Computed values

| crystal | space group | functional | result |
|---|---|---|---|
| CH$_{6}$MnN$_{10}$ | P2$_{1}$/c | r2SCAN+rVV10 | electron effective mass along a direction 3° from [100] 1.4 m0; conduction-band effective mass at 3° from the normal to the (001) plane 5.8 m0; effective electron mass in the b direction 6.9 m0 |
| CaSiP2 | C2/c | r2SCAN | electron effective mass along a direction 2° from [100] 0.33 m0; effective electron mass in the b direction 0.38 m0; conduction-band effective mass at 2° from the normal to the (001) plane 0.96 m0 |
| CsCuF$_{6}$ | R$\bar{3}$m | r2SCAN | conduction-band effective mass parallel to the ab plane 5.8 m0; conduction-band effective mass along c 8.8 m0 |
| CaIrBr$_{6}$ | C2/m | r2SCAN+rVV10 | effective electron mass in the b direction 2.3 m0; electron effective mass along a direction 3° from [100] 5.0 m0; conduction-band effective mass at 3° from the normal to the (001) plane 44 m0 |
| BaSc$_{2}$S$_{4}$ | Pnma | r2SCAN | effective electron mass in the b direction 0.34 m0; conduction-band effective mass along c 0.88 m0; a-axis electron effective mass 1.3 m0 |
| RbAuUTeSe$_{2}$ | Cmcm | r2SCAN+rVV10 | conduction-band effective mass along c 2.2 m0; a-axis electron effective mass 3.7 m0 |
| HgGaF6 | P-1 | r2SCAN | m$_{e}$* at 18° from [011] 2.1 m0; m$_{e}$* at 14° from [11$\bar{1}$] 3.9 m0; effective electron mass at 16° to the b* axis 44 m0 |
| Y$_{2}$MoO$_{6}$ | P4$_{2}$/mnm | r2SCAN | conduction-band effective mass parallel to the ab plane 3.5 m0; conduction-band effective mass along c 1.6 m0 |
| Rb$_{2}$HPO$_{4}$·2H$_{2}$O | P2$_{1}$/c | r2SCAN | m$_{e}$* at 8° from [10$\bar{1}$] 0.47 m0; conduction-band effective mass normal to that direction 0.50 m0 |
| CeWO$_{5}$ | C2/c | r2SCAN | conduction-band effective mass along c 1.2 m0; effective electron mass in the b direction 1.4 m0 |
| InF | Aem2 | r2SCAN+rVV10 | effective electron mass in the b direction 0.26 m0; conduction-band effective mass along c 0.27 m0; a-axis electron effective mass 0.56 m0 |
| Na(NO$_{3}$)$_{2}$(O$_{2}$) | P$\bar{1}$ | r2SCAN+rVV10 | effective electron mass m*$_{e}$ (∥ [1$\bar{1}$$\bar{1}$]) 5.0 m0 |
| K$_{2}$NaBiO$_{4}$ | I$\bar{4}$ | r2SCAN | conduction-band effective mass parallel to the ab plane 0.68 m0; conduction-band effective mass along c 0.63 m0 |
| NaCuCl$_{3}$ | P$\bar{1}$ | r2SCAN+rVV10 | effective electron mass m*$_{e}$ (∥ [011]) 35 m0 |
| delta-SrSiO$_{3}$ | - | r2SCAN | m$_{e}$* at 33° from b 0.45 m0; effective electron mass at 38° to the a* axis 0.51 m0; conduction-band effective mass at 21° from the normal to the (001) plane 0.52 m0 |
| thortveitite-type Mg$_{2}$As$_{2}$O$_{7}$ | - | r2SCAN | electron effective mass at 26° from the c axis 0.38 m0; effective electron mass at 26° to the a* axis 0.46 m0; effective electron mass in the b direction 0.47 m0 |
| HfNI | Pmmn | r2SCAN+rVV10 | effective electron mass in the b direction 0.29 m0; a-axis electron effective mass 0.31 m0 |
| Bi$_{2}$Ga$_{2}$Cr$_{2}$O$_{9}$ | Pbam | r2SCAN+U | a-axis electron effective mass 0.58 m0; conduction-band effective mass along c 0.59 m0; effective electron mass in the b direction 1.0 m0 |
| C$_{32}$H$_{30}$S$_{2}$ | P$\bar{1}$ | r2SCAN+rVV10 | m$_{e}$* at 18° from [1$\bar{1}$0] 1.6 m0; m$_{e}$* at 18° from [110] 9.2 m0 |
| K$_{3}$LiZr$_{3}$S$_{8}$ | R$\bar{3}$m | r2SCAN | conduction-band effective mass parallel to the ab plane 0.67 m0; conduction-band effective mass along c 2.2 m0 |
| Sr3Hf2VO9 | C2/m | r2SCAN+U | m$_{e}$* at 9° from [101] 0.81 m0; effective electron mass in the b direction 1.8 m0; electron effective mass at 26° from the c axis 1.8 m0 |
| C$_{16}$H$_{14}$F$_{2}$O$_{3}$S | P1 | r2SCAN+rVV10 | m$_{e}$* at 21° from [1$\bar{1}$$\bar{1}$] 1.3 m0; m$_{e}$* at 13° from [111] 2.9 m0; m$_{e}$* at 18° from [01$\bar{1}$] 32 m0 |
| Bi$_{2}$S$_{2}$ICl | Pmm2 | r2SCAN+rVV10 | effective electron mass in the b direction 0.097 m0; a-axis electron effective mass 0.96 m0; conduction-band effective mass along c 1.8 m0 |
| AcNiIrO6 | P312 | r2SCAN+U | conduction-band effective mass parallel to the ab plane 3.2 m0; conduction-band effective mass along c 1.8 m0 |